DFT results

Mo₂BiAgO₈ in I4̄, Pb_{Ag}, 1 out of 4 by r2SCAN (remark: doubtful) -> total spin magnetic moment of the cell 1 μ_B
GaSe, neutral Ga vacancy in a sheet, under +2% of biaxial strain in its plane, 36-atom cell by HSE06 (remark: doubtful) -> total spin magnetic moment of the cell 1 μ_B
calcite calcium carbonate in R3̄c, Cu_{Ca}, 25% Cu-doped by PBEsol -> total spin magnetic moment of the cell 1 μ_B, largest on-site spin moment 0.611 μ_B
zinc-blende MgSe in F-43m, I substituting for Se, 12.5% I by r2SCAN -> total spin magnetic moment of the cell 0.969 μ_B, largest on-site spin moment 0.028 μ_B
ordered In₀.₅Ga₀.₅S₀.₂₅Se₀.₇₅ in P3m1, Ge_{Ga} (next to 1 In and 3 Se), 1 in every 8, with +1% equibiaxial strain parallel to (0001) in the ordered crystal's frame by PBE (remark: doubtful: the moment doesn't fit the electron count, so bands are partly filled on this k-mesh) -> total spin magnetic moment of the cell 0.523 μ_B, largest on-site spin moment 0.061 μ_B
ordered In₀.₈Al₀.₂P in Cm, Vac_{P}⁰ (site 2 of 5), simulation box of 30 atoms by r2SCAN (remark: doubtful: the moment doesn't fit the electron count, so bands are partly filled on this k-mesh) -> total spin magnetic moment of the cell 0.625 μ_B, largest on-site spin moment 0.056 μ_B
ordered Hf₀.₅Zr₀.₅O₂ in P4̄m2, Vac_{Zr}⁰, simulation box of 24 atoms by PBEsol -> total spin magnetic moment of the cell 4 μ_B, largest on-site spin moment 0.552 μ_B
CaCeZr2O7 in Imma, Sb substituting for Zr (site 2 of 2), 1 in 8 by PBE -> total spin magnetic moment of the cell 1 μ_B, largest on-site spin moment 0.258 μ_B
Sb₂Se₃ (antimony(III) selenide), Ge_{Sb} (6-fold site) in a sheet, 12.5% Ge-doped by HSE06 (remark: doubtful: the k-mesh, or the interpolation on it, may be too coarse) -> total spin magnetic moment of the cell 0.997 μ_B, largest on-site spin moment 0.176 μ_B
wurtzite InP in P63mc, neutral P interstitial, 36-atom cell by LDA (remark: doubtful: the moment doesn't fit the electron count, so bands are partly filled on this k-mesh) -> total spin magnetic moment of the cell 0.545 μ_B, largest on-site spin moment 0.184 μ_B
SiS₂ (silicon(IV) sulfide) in P2₁/c, B_{Si}, 1 out of 12 by r2SCAN+D3(BJ) -> total spin magnetic moment of the cell 1 μ_B, largest on-site spin moment 0.159 μ_B
ordered Mg₀.₄Zn₀.₆O in Cm, Ag_{Zn} (site 3 of 3), 1 out of 9 by PBEsol (remark: doubtful: it relaxed to a cell whose proportions differ from the given one's by over 8%) -> total spin magnetic moment of the cell 0.750 μ_B, largest on-site spin moment 0.206 μ_B
HfCl₄ (hafnium(IV) chloride) in P1̄, Vac_{Cl}⁰ (2-fold site), simulation box of 30 atoms by LDA -> total spin magnetic moment of the cell 1 μ_B, largest on-site spin moment 0.449 μ_B
α-BiB3O6 in C2, Sn substituting for B (3-fold site), 1 in 12 by r2SCAN -> total spin magnetic moment of the cell 1 μ_B
ZrSiO₄ (zirconium(IV) silicate) in C2, Ga_{Si}, 16.7% Ga-doped by PBE -> total spin magnetic moment of the cell 1 μ_B, largest on-site spin moment 0.490 μ_B
α-NaFeO2-type potassium bismuth disulfide, Bi_{K}⁰, simulation box of 28 atoms by PBE+D3 (remark: doubtful) -> total spin magnetic moment of the cell 0.251 μ_B, largest on-site spin moment 0.080 μ_B